Within DFT-PBEsol, the band of the antisymmetric Ge-H stretch of GeH3 bonded to Si (one mode per cell) at the reacting site after the step GeH4(g) → GeH3* + H* (at the two atoms of one dimer (bare Si and bare Si)) on clean Si0.25Ge0.75(001)-2×1 (lateral cell size 2.5 nm²) (remark: not checked against measurements; the product may have lower forms; rough, from few k-points) is found to have a sum of the two in-plane components of the infrared intensity per cell of 190 km/mol.